Calculated properties

Ba₆InGe₂ [#71] was studied in r2SCAN meta-GGA, where its mean Bader charge on barium atoms equals 0.97 e, its mean Bader charge on indium atoms equals -1.89 e and its mean Bader charge on germanium atoms equals -1.76 e.
Ba₂Sr₂Pt₃ [#12] was studied in r2SCAN meta-GGA, where its plasma frequency ωp equals 1.85 eV, its square root of the mean-square Fermi velocity equals 3.26 ×10⁵ m/s, its ρλ equals 54.5 ×10⁻¹⁶ Ω m², its minimum plasma energy ħω_p equals 1.56 eV, its ωp,max equals 2.20 eV and its product of resistivity and electron mean free path along the most favourable axis equals 41.5 ×10⁻¹⁶ Ω m².